1. diamond-cubic Ge (Fd-3m), Bi on Ge's site next to a vacancy of Ge, in its lowest form at each charge: r²SCAN relaxation volume (charge state -2, electron reservoir at the VBM) -3.6 Å^3, relaxation volume of the defect with charge -2, electron chemical potential at the CBM -18.5 Å^3, min. slope of formation energy vs. (001) biaxial tensile strain across orientational variants of the defect, q = -2, EF = VBM 1 meV/%, maximum dE_f/dε over defect orientations for biaxial tensile strain in the (001) plane, q = -2, EF at the VBM 31 meV/%, strain derivative of the defect formation energy for uniaxial stress along [110] (tensile strain positive), charge state -2, EF at the VBM, minimum over defect orientations -36 meV/%, upper limit over orientations of the formation energy vs. tensile strain slope, uniaxial stress along [110], charge -2, Fermi energy at the valence band edge 37 meV/%